Simulation summary

Pb2TiTeO6 (space group P4mm) was studied in r2SCANh, where its computed least direct gap equals 3.85 eV, its density equals 7.48 g/cm³ and its energy above competing phases equals 72 meV/atom.
Within DFT-PBE, AgRb2AsSe4 (space group Fddd) is found to have a net magnetic moment of 0.00 μB per atom.
Ac2AlTiO6 (actinium aluminum titanium oxide) (space group I4/mmm) was studied in r2SCAN+U, where its bulk modulus equals 190 GPa.
CsNaCuS3 (cesium sodium copper sulfide) (space group C2) was studied in DFT-r2SCAN, where its computed band gap equals 1.91 eV.
Within DFT-r2SCAN, Sr2PdWO6 (strontium palladium tungsten oxide) (space group Fm-3m) is found to have a volume of 13.3 Å³ per atom.
SrSbSe2F (space group P4/nmm) was studied in rev-vdW-DF2, where its exfoliation energy equals 30.8 meV/Å², its depth of a free layer's highest filled level below the vacuum's equals 5.08 eV, its net moment of a free layer equals 0 μB per nm², its computed excess of a free layer's least direct gap over its band gap equals 0.00 eV and its computed excess of a free layer's band gap over the crystal's equals 0.08 eV.
Be5Ga2Te8 (beryllium gallium telluride) (space group I-4m2) was studied in DFT-r2SCAN, where its net magnetic moment equals 0.00 μB per atom.
K2AuAlAs2 (potassium gold aluminum arsenide) (space group Ibam) was studied in DFT-HSE06, where its computed least direct gap equals 0.87 eV.
Within r2SCAN+D4, PO2Cl3 (space group P21) is found to have a volume of 21.2 Å³ per atom.
Experiment gives Nb2AlC (MAX phase) a band gap of 0 eV (metallic, no gap). Nb2AlC (niobium aluminum carbide) (space group R-3m) was studied in r2SCAN+rVV10, where its computed band gap equals 0.00 eV.
ZrCrB4 (space group Cmmm) was studied in DFT-r2SCAN, where its net magnetic moment equals 0.00 μB per atom.
the Lu-Ir-Be compound LuIrBe (space group P63/mmc) was studied in DFT-PBEsol, where its formation energy equals -0.63 eV per atom.
Measurements on PbCO3 (Pnma) find a band gap of 4.4 eV. Within DFT-HSE06, PbCO3 (space group R3m) is found to have a computed band gap of 4.82 eV.
Within DFT-r2SCAN, Ba2BiNbO6 (barium bismuth niobium oxide) (space group R-3) is found to have an electronic permittivity by r2SCAN of 5.47.
Co2As2O7 (space group Cm) was studied in r2SCAN+U, where its net magnetic moment equals 0.00 μB per atom.
Measurements on BaB2O4 (β, R3) find a Young's modulus of 30 GPa. Measurements on BaB2O4 (phase not stated) find a shear modulus of 11 GPa. α-BBO (BaB2O4) was studied in r2SCAN+rVV10, where its shear modulus equals 15 GPa and its Young's modulus equals 40 GPa.